CsCuSe (Cmcm), (100) surface, 5.4 Å film
functional: HISS+SOC
theoretical direct band gap: 2.556 eV

ordered Mg$_{0.125}$Zn$_{0.875}$O (#12), neutral vacant oxygen site (VO) (site 2 of 4), 48-atom cell, from the pure elements
functional: PBEsol
defect formation enthalpy ΔH$_f$: 4.4 eV

CrPd$_{14}$Te (#123), neutral tellurium-on-palladium antisite (TePd) (site 1 of 5), 32-atom cell
functional: r2SCAN+rVV10
remark: doubtful
total spin moment per cell: 6.131 μ_B

PtAgCu$_6$ (#123), neutral vacant copper site (VCu) (next to 4 Ag and 8 Cu), 32-atom cell, from the pure elements
functional: MS0
remark: doubtful: it includes the strain energy of another functional's geometry
defect formation enthalpy ΔH$_f$: 0.9 eV

PtSSe (#8)
functional: r²SCAN
theoretical bandgap energy: 0.4 eV

KLi2Sb (Pmmn)
functional: r²SCAN
electron effective mass: 0.30 m₀

LaAu6Si2 (P4/mmm), In substituting for Si, 1 in 8
functional: r²SCAN
substitution energy: 0.3 eV

NbMoSi (#62), (001) face, 12.0 Å film
functional: vdW-DF-cx
vacuum work function: 4.3 eV

Sc$_2$PtPd (#225), (110) face, 11.5 Å film
functional: r2SCAN+SOC
electronic DOS in a window of about ±0.2 eV centered on the Fermi energy: 0.610 states/eV per atom

MgInBi (#216), (110) face, 5.0 Å film
functional: HSEsol
EA: 3.6 eV

Hf$_2$CuAs$_4$ (#115)
functional: rev-vdW-DF2
electronic DOS in a window of about ±0.4 eV centered on the Fermi energy: 0.229 states/eV per atom

HfZrGe$_2$As$_2$ (#99), silicon on the arsenic site (SiAs) (5-fold site), 1 in 8
functional: r²SCAN
substitution energy: 1.6 eV

zinc tungstate (ZnWO$_4$) (#13), germanium on the tungsten site (GeW), 1 in 4
functional: AM05
total spin moment per cell: 2 μ_B
highest spin moment of any atom: 0.652 μ_B

Au$_5$Ag$_4$Zn (#123)
functional: HSE06
electronic DOS in a window of about ±0.2 eV centered on the Fermi energy: 0.257 states/eV per atom

RbKAuP (Ama2), neutral H interstitial, 32-atom cell, from the pure elements
functional: SCAN
remark: doubtful: it includes the strain energy of another functional's geometry
defect formation enthalpy ΔH$_f$: 1.0 eV

Sc3Au2Ga4 (C2/m)
functional: LDA
electronic DOS in a window of about ±0.4 eV centered on the Fermi energy: 0.515 states/eV per atom